compound  case  theory  remark  quadrupole coupling C_Q of ⁶⁷Zn [MHz]
a-InGaZnO (In:Ga:Zn = 1:3:2)  Zn atom (bonded to 4 O at 1.88 to 2.07 Å), quenched sample no. 5, free of defects  LAK on r2SCAN geometries  such values missed their lab check; a learned potential made the glass; the sign means little, as η is near 1  -31.9